Simulation summary

| formula | system | theory | result |
|---|---|---|---|
| clean Ru(0001) | bis(acetylacetonato)dicarbonylruthenium adsorbed on a full inhibitor layer of butanethiol (bound by BuSH → C4H9S* + ½ H2; 5.7 per nm²), less one molecule per cell,, 1.57 nm² cell | r2SCAN+rVV10 | minimum molecule–inhibitor H–H distance 2.13 Å; height of the precursor Ru atom above the topmost heavy atom of the undisturbed layer 2.1 Å; net Bader charge of the adsorbed molecule -0.02 e |
| bare W(110) | bis(tert-butylimido)bis(dimethylamido)molybdenum adsorbed on a full inhibitor layer of aniline (bound by aniline → C6H6N* + ½ H2; 2.7 per nm²), 1.48 nm² cell | r2SCAN+rVV10 | minimum molecule–inhibitor H–H distance 1.95 Å; height of the precursor Mo atom above the topmost heavy atom of the undisturbed layer 1.8 Å; net Bader charge of the adsorbed molecule 0.00 e |